Calculated properties

Crystal & Space group & Method & Remark & Result & experimental value \\
\hline
Sc2Rh4ZnAl & P4/mmm & r²SCAN & - & number of electrons in occupied 3p states per Al atom 2.2; occupied Al 3p band centre relative to E$_{F}$ -3.32 eV & - \\
orthorhombic NbNi$_{10}$Y & Pmmm & r²SCAN & - & Y 4d partial density of states at the Fermi level per eV per Y atom 0.25; Nb 4d partial density of states at the Fermi level per eV per Nb atom 0.95; Ni 3d partial density of states at the Fermi level per eV per Ni atom 0.72 & - \\
trigonal Cl$_{6}$CrNaV & P$\bar{3}$1c & r2SCAN+U shifted to the HSE06 gap & - & long-wavelength index of refraction 1.90; ion-clamped dielectric constant 3.61; n(589 nm) 2.56; Δn (long-wavelength limit) 0.123; double refraction for 589 nm light 1.159; direct absorption edge (α = 1 μm⁻¹) 1.98 eV & - \\
orthorhombic Bi$_{3}$FeO$_{6}$ & Cmc2$_{1}$ & r2SCAN+U & - & number of electrons in occupied 2p states per O atom 5.0; centre of gravity of the occupied O 2p states with respect to the top of the valence band -2.70 eV & - \\
tetragonal PdSrTe & I4$_{1}$md & r2SCAN+rVV10 & - & energy offset between the first and second valence bands 1.09 eV & - \\
cubic Ca$_{3}$O$_{12}$Te$_{2}$Zn$_{3}$ & Ia$\bar{3}$d & r²SCAN & - & mean Bader charge on calcium atoms 1.63 e; mean Bader charge on zinc atoms 1.33 e; mean Bader charge on tellurium atoms 3.44 e; mean Bader charge on oxygen atoms -1.31 e & - \\
monoclinic La$_{2}$RhSi$_{2}$ & C2/m & r²SCAN & metallic, and in good metals electrons carry most of the heat & ratio of bulk to shear moduli (K/G) 2.82; longitudinal sound velocity 4.32 km s⁻¹; transverse acoustic velocity 2.12 km s⁻¹; average acoustic velocity 2.38 km s⁻¹; Debye temperature 248 K; κ$_{L}$,min 0.58 W/mK & - \\
monoclinic Cl$_{2}$Ni$_{3}$O$_{10}$Se$_{4}$ & C2/m & HSE & - & size of the largest magnetic moment inside any nickel atomic sphere 1.71 μB & - \\
tetragonal Ge$_{2}$Ta$_{3}$ & P4/mbm & r²SCAN & - & Ta 5d partial density of states at the Fermi level per eV per Ta atom 0.75; Ge 4s partial density of states at the Fermi level per eV per Ge atom 0.013; Ge 4p partial density of states at the Fermi level per eV per Ge atom 0.11 & - \\
fenaksite (FeKNaO$_{10}$Si$_{4}$) & - & r2SCAN+U & - & energy above hull (E$_{hull}$) 0.0 meV/atom; ρ 2.77 g/cm^3 & density = 2.74 g/cm³ (phenaxite, single crystal) \\
trigonal F$_{6}$K$_{2}$Sn & P$\bar{3}$m1 & r²SCAN & - & number of electrons in occupied 3p states per K atom 6.0; centre of gravity of the occupied K 3p states with respect to the top of the valence band -9.01 eV; number of electrons in occupied 5s states per Sn atom 0.5; centre of gravity of the occupied Sn 5s states with respect to the top of the valence band -4.83 eV; number of electrons in occupied 5p states per Sn atom 0.7; centre of gravity of the occupied Sn 5p states with respect to the top of the valence band -2.56 eV & - \\
orthorhombic CPY$_{3}$ & Cmcm & r²SCAN & - & mean Bader charge on yttrium atoms 1.54 e; mean Bader charge on carbon atoms -2.40 e; mean Bader charge on phosphorus atoms -2.11 e & - \\
tetragonal Bi$_{2}$CdU & P4/mmm & r2SCAN+rVV10 & - & total DOS at the Fermi energy calculated with SOC 0.77 per eV per atom & - \\
rhombohedral CeRb$_{3}$S$_{8}$Sm$_{3}$ & R$\bar{3}$m & r2SCAN+rVV10 & - & average Bader volume of Rb 28.3 Å^3; average Bader volume of Ce 18.4 Å^3; average Bader volume of Sm 18.0 Å^3; average Bader volume of S 34.3 Å^3 & - \\
C2H6N8O5 & P-1 & r2SCAN+rVV10 shifted to the HSE06 gap & - & direct absorption edge (α = 1 μm⁻¹) 4.99 eV; computed absorption onset relative to the band gap 0.08 eV; direct absorption edge (α = 10 μm⁻¹) 5.08 eV; direct-transition absorption coefficient α(589 nm) 0.00 per μm; ideal PCE at 0.5 μm absorber thickness (direct transitions only) 0.0 % & - \\
tetragonal Cr$_{2}$Ni$_{9}$Sb & P4/mmm & r²SCAN & - & ε″ (interband, 3 eV) 15; ε″ (interband, 5 eV) 6.5 & - \\